Simulation summary

The (0001) surface of Hf2CS MAX phase (P63/mmc) was studied in r2SCAN, where its work function equals 5.19 eV.

cubic Ti<sub>6</sub>IrZn(110) surface (Pm-3) was studied in r2SCAN, where its work function equals 3.35 eV.

orthorhombic Ta<sub>5</sub>B<sub>6</sub>(131) surface (Cmmm) was studied in r2SCAN, where its work function equals 4.37 eV.

The (130) surface of TiGeSi (C2/c) was studied in LDA, where its work function equals 4.38 eV.

Within r2SCAN, orthorhombic Gd<sub>3</sub>Pt<sub>4</sub>Zn<sub>4</sub>(015) surface (Immm) is found to have a work function of 3.76 eV.

Within r2SCAN, monoclinic V<sub>3</sub>W<sub>4</sub>Mo<sub>4</sub>(010) surface (C2/m) is found to have a work function of 4.69 eV.

Within r2SCAN, triclinic Ag<sub>5</sub>Al<sub>4</sub>(11-2) surface (P-1) is found to have a work function of 4.56 eV.

NiAs-type titanium(II) sulfide(10-12) surface was studied in r2SCAN, where its work function equals 3.60 eV.

Within r2SCAN, the (110) surface of Nb3Mo2Ru (P4/mmm) is found to have a work function of 4.49 eV.

Within r2SCAN, orthorhombic HfTi<sub>4</sub>N<sub>6</sub>(001) surface (Cmcm) is found to have a work function of 4.18 eV.

cubic ZrNi<sub>4</sub>In(100) surface (F-43m) (no spin) was studied in PBEsol, where its work function equals 3.89 eV.

orthorhombic Ti<sub>4</sub>MoCo(130) surface (Cmmm) was studied in r2SCAN, where its work function equals 3.31 eV.

Within r2SCAN, orthorhombic MgAu<sub>2</sub>In<sub>2</sub>(102) surface (Pmmn) is found to have a work function of 4.05 eV.

tetragonal Ca<sub>2</sub>Pd<sub>5</sub>P<sub>2</sub>(001) surface (P4/mmm) was studied in r2SCAN, where its work function equals 2.17 eV.

tetragonal Ca<sub>2</sub>FeRuB<sub>2</sub>(001) surface (P-4m2) was studied in r2SCAN+rVV10, where its work function equals 3.13 eV.

Within r2SCAN, the (301) surface of Ag8Se (I4/mmm) is found to have a work function of 4.53 eV.